Computed values

At the r2SCAN level, a (011)-oriented surface of Ag3Cu3P2S8 (P1) (Ag termination above S and CuS) shows a surface energy γ̄ (mean of top and bottom surfaces) of 0.22 J m-2 and a mean tensile surface stress τ (in-plane average) of -0.4 N/m.

According to r2SCAN+rVV10, a random alloy of Hf0.857Mo0.143S2 (P-3m1) has a mixing energy per atom (ΔE_mix) of 25.4 meV per atom, a ΔH_mix/[x(1 − x)] of 0.622 eV per shared site, a net spin magnetic moment per atom of 0.06 μB/atom, a density ρ of 5.85 g cm⁻³ and a (V − V_Vegard)/V_Vegard of 0.7 %.

At the r2SCAN+U+rVV10 level, LiVCl4 (P-1) shows an average volume per atom of 20.9 Å3/atom.

According to r2SCAN with HSE06 band edges, interstitial rubidium in RbYO2 (R-3m) (remark: further charges may be stable) has a N_unpaired (q = +1) of 0.00 and a N_unpaired (q = 0) of 1.

According to r2SCAN with HSE06 band edges, O vacancy in La2TiO5 (Pnma) (site 4c at 0.26 0.25 0.38) (remark: further charges may be stable) has a (+2/+1) charge transition level above the VBM of 4.04 eV, a (+2/+1) charge transition level below the CBM of 1.08 eV, a (+1/0) charge transition level above the VBM of 4.04 eV and a donor ionization energy (+1/0) of 1.08 eV.

At the HSE06 level, Se on Si's site in diamond cubic Si (Fd-3m) shows a total spin moment for q = +2 of 0 μB, a total spin moment for q = +1 of 1 μB and a total spin moment for q = 0 of 0 μB.

At the r2SCAN level, a (10-11)-oriented surface of Ba6Ga5O (R-3c) (half a layer of O termination above Ga) shows a shift of the outer O atoms toward the vacuum, relative to the slab midplane of -0.59 Å.

According to r2SCAN with HSE06 band edges, interstitial oxygen in Li2Mg2(SO4)3 (Pbcn) has a (+1/0) charge transition level above the VBM of 1.73 eV, a donor ionization energy (+1/0) of 6.04 eV, an acceptor ionization energy (0/-1) of 3.82 eV, a (0/-1) charge transition level below the CBM of 3.95 eV, a (-1/-2) charge transition level above the VBM of 4.20 eV and a (-1/-2) charge transition level below the CBM of 3.57 eV.

According to r2SCAN, Lu on Hf's site next to Sc on Hf's site in monoclinic HfO2 (P21/c) has a metastable (-1/-2) charge transition level above the VBM of 0.29 eV.

According to r2SCAN+rVV10, the (10-1) surface of Ba2SnTe2S2 (P21/m) (ending in Ba over Te) has an isotropic surface stress f (tensile positive) of 0.1 N/m.

According to r2SCAN+rVV10, the (001) surface of V2P4S13 (P-1) (ending in P over S and 2 S) has a shift of the outer P atoms toward the vacuum, relative to the slab midplane of 0.03 Å.

According to r2SCAN+U, a (331)-oriented surface of fluorite-type CoF2 (F termination above Co, from the bulk band edges) has an IP of 7.23 eV.

According to r2SCAN, Y2Si2O7 (P2_1/m) has a shortest Si–O distance of 1.61 Å and a shortest Y–O distance of 2.21 Å.

According to r2SCAN, a (011)-oriented surface of CuRhSnS4 (Imma) (Cu termination above 4 S, from the bulk band edges) has an IP of 6.29 eV.

According to r2SCAN+rVV10, a (11-20)-oriented surface of Y6GaBi2 (P-62m) (Y termination above 2 Y) has a vacuum work function of 3.20 eV.

At the DD-RSH-CAM level, F on As's site in SrZnAsF (P4/nmm) (remark: further charges may be stable) shows a (+2/0) charge transition level above the VBM of 0.50 eV and a (+2/0) charge transition level below the CBM of 1.45 eV.

According to r2SCAN with HSE06 band edges, nitrogen on the silicon site in orthorhombic BeSiN2 (under the most favorable growth conditions for the defect) has a defect formation energy at mid-gap of 8.20 eV.

According to r2SCAN+rVV10, a (001)-oriented surface of CsOH·3H2O (P2_1/c) (CsH termination above O) has an isotropic surface stress f (tensile positive) of 0.0 N/m.

According to r2SCAN, a neutral zinc vacancy in Sc3ZnN (Pm-3m) (Zn-rich limit) has a formation energy without structural relaxation of 3.47 eV.

According to r2SCAN, GeSiS4 (I-4) has a shortest Si–S distance of 2.13 Å and a shortest Ge–S distance of 2.23 Å.

At the r2SCAN with HSE06 band edges level, a lithium vacancy in orthorhombic Li3AlF6 (lattice site 4a (0.13 0.65 0.49), growth environment most favourable for its incorporation) (remark: further charges may be stable) shows a charge-state 0 formation energy (EF at the VB maximum) of 0.71 eV and a charge-state -1 formation energy (EF at the VB maximum) of 3.72 eV.

At the HSE06 level, rhodium on the silicon site in α-Si3N4 (Wyckoff position 6c at (0.08, 0.51, 0)) shows an emission linewidth at 300 K for electron capture by the 0 charge state of 0.68 eV.

According to HSE06, hydrogen at an interstitial site in Ga3AlO6 (R-3) has a (+1/-1) charge transition level above the VBM of 4.98 eV and a (+1/-1) charge transition level below the CBM of 0.31 eV.

At the r2SCAN with HSE06 band edges level, magnesium on the gallium site in In3GaO6 (R-3) (3a (0, 0, 0)) shows a N_unpaired (q = +1) of 0.00, a N_unpaired (q = 0) of 1 and a N_unpaired (q = -1) of 0.00.

According to r2SCAN, a (20-1)-oriented surface of Ag3P11 (Cm) (2 P termination above Ag, from the bulk band edges) has an IP of 4.81 eV.

At the r2SCAN level, a (10-11)-oriented surface of Y4RhZn2Al (R-3m) (Al termination above Y) shows a vacuum work function of 3.73 eV.

According to r2SCAN, a (110)-oriented surface of BiCu3S4 (I-42m) (BiCuS2 termination above S) has a vacuum work function of 4.88 eV.

At the r2SCAN+rVV10 level, the (110) surface of BeCdSn2As4 (I-42m) (ending in half a plane of As over BeCdAs2, from the bulk band edges) shows a CBM depth below vacuum of 4.72 eV.

According to r2SCAN, a single cobalt impurity atom in Zr3AlN (Cmcm) (remark: it replaces Al; with a chemical potential of -1.34 eV for the replaced atom) has a heat of solution with respect to the pure elemental solute of -0.03 eV.

At the HSE06 level, the (20-1) surface of ZnSiAsP (Cc) (ending in SiAs over ZnP, from the bulk band edges) shows an IP of 5.67 eV.

According to r2SCAN with HSE06 band edges, N on Te's site in RuAsTe (P21/c) has a (+3/+2) charge transition level above the VBM of 0.59 eV, a (+3/+2) charge transition level below the CBM of 1.05 eV, a (+2/+1) charge transition level above the VBM of 0.66 eV, a (+2/+1) charge transition level below the CBM of 0.98 eV, a (+1/-1) charge transition level above the VBM of 0.93 eV and a (+1/-1) charge transition level below the CBM of 0.71 eV.

At the HSE06 level, interstitial Mo in 2H-MoS2 (P63/mmc) shows a (+3/+2) charge transition level above the VBM of 0.22 eV, a (+3/+2) charge transition level below the CBM of 1.24 eV, a (+2/+1) charge transition level above the VBM of 0.82 eV and a (+2/+1) charge transition level below the CBM of 0.63 eV.